* film of Zr3Ge (100) [P4_2/n] on TiIr3 (100) [Pm-3m]: r2SCAN+rVV10 work of separation 5.25 J/m², shortest distance across 2.47 Å, contact potential -1.54 eV
* film of MgAl2Se4 (0001) [R-3m] on KAuO2 (011) [Pmmm]: r2SCAN+rVV10 work of separation 0.29 J/m², shortest distance across 3.35 Å, interface dipole 0.04 eV
* film of V2AlC (0001) [P6_3/mmc] on BaO (100) [Fm-3m]: r2SCAN+rVV10 (remark: this method failed a lab check: work of separation) work of separation 1.09 J/m²
* film of La (0001) [P6_3/mmc] on CuAu3 (111) [Pm-3m]: r2SCAN+rVV10 work of separation 2.93 J/m², shortest distance across 2.81 Å, contact potential -1.77 eV
* film of ZrIr3 (100) [Pm-3m] on TaRu (101) [P4/mmm]: r2SCAN+rVV10 work of separation 5.78 J/m², shortest distance across 2.43 Å, contact potential 0.47 eV
* film of IrO2 (110) [P4_2/mnm] on BaTiO3 (100) [P4mm]: r2SCAN+rVV10 (remark: this method failed a lab check: work of separation) work of separation 2.15 J/m²
* film of LuRh2 (110) [Fd-3m] on La2Hf2O7 (110) [Fd-3m]: r2SCAN+rVV10 (remark: this method failed a lab check: work of separation) work of separation 1.43 J/m²
* film of Mg2SiO4 (010) [Pnma] on YN (100) [Fm-3m]: r2SCAN+rVV10 work of separation 1.31 J/m², shortest distance across 2.00 Å, interface dipole 0.34 eV
* film of GeO2 (101) [P4_2/mnm] on Ga2O3 (10-11) [R-3c]: r2SCAN+rVV10 work of separation 1.48 J/m², shortest distance across 1.84 Å, interface dipole -0.14 eV
* Au(111) on NiSi2(111) (fluorite structure): r2SCAN+rVV10 work of separation 2.27 J/m², work of adhesion (at most twice the metal's surface energy) 2.27 J/m², contact angle 31 degrees, spacing 2.06 Å
* film of ZrTe (10-11) [P-6m2] on NbSe3 (10-1) [P2_1/m]: r2SCAN+rVV10 work of separation 1.41 J/m², shortest distance across 2.60 Å, contact potential -1.56 eV
* film of La2Zr2O7 (110) [Fd-3m] on Lu2WO6 (001) [P2/c]: r2SCAN+rVV10 work of separation 1.76 J/m², shortest distance across 1.90 Å, interface dipole -0.63 eV